Computed values

Compound & Symmetry & System & Method & Remark & Result \\
\hline
α-cristobalite SiO2(101) with 4.9 single silanols per nm² & - & band of the torsion of CH3 bonded to N (mixed with the skeletal bend at Hf bonded to three N and O; rock of CH3 bonded to N; 2 modes per cell) at the reacting site after the step Zn-O-H* + Hf(NMe2)4 → Zn-O-Hf(NMe2)3* + HNMe2 (earlier: ZnMe2 binds at O-H and loses Me as CH4, then H2O replaces the grafted group's Me with OH, releasing CH4), 1.6 nm² cell & r2SCAN+rVV10 & not checked against measurements; the product may have lower forms & surface-normal component of the infrared intensity per cell 2.3 km/mol \\
monoclinic HfO2 (101) twin boundary, Al on Hf site & - & charge state -1, one solute atom per 0.82 nm² & DFT-r2SCAN & not checked against measurements; no finite-size charge correction & E_seg at the most stable segregation site, relative to a substitutional site in bulk HfO2 (negative if bound) -0.60 eV \\
NH2/H-terminated Si(100)-(2×1) (one of each per dimer, all NH2 on the same side of the dimer row) & - & F atom (bonded to Si; 0.1 Å above the adsorbate-free surface's top heavy atom; one of 3 alike) of intact adsorbed SiF4, surface coverage 0.85 nm⁻² & r2SCAN on r2SCAN+rVV10 geometries & - & Bader charge on F in the ground state -0.85 e; Bader charge of F with the core hole (hole charge included) -0.03 e; number of electrons gained by the adsorbate on core-hole formation from Bader analysis, which overestimates the charge transfer 0.12; max–min spread in initial-state F 1s chemical shifts among like atoms 0.30 eV \\
Ti2N & P42/mnm & one He atom captured by the Ti monovacancy & PBEsol on rescaled r2SCAN geometries & not checked against measurements & log10 of the vacancy-to-host-atom ratio at which half of the helium is trapped at 100 °C -23.0; log10 of the vacancy-to-host-atom ratio at which half of the helium is trapped at 400 °C -12.6; log10 of the vacancy-to-host-atom ratio at which half of the helium is trapped at 800 °C -7.7 \\
H* on Rh(211) at an acac* precoverage of 2.2 nm⁻² & - & 1.78 nm² cell, acac: acetylacetonate & rev-vdW-DF2 & - & minimum adsorbate–surface H–Rh distance 1.81 angstrom \\
c-C(CH2CH3)(SiCl2)CHCHCHCH on CoSi2(110) with mixed Co/Si termination & - & - & r2SCAN+rVV10//rev-vdW-DF2 & the same calculation in rev-vdW-DF2 missed its lab check & E_form using CH4, SiH4, HCl and H2 gases as references 4.09 eV \\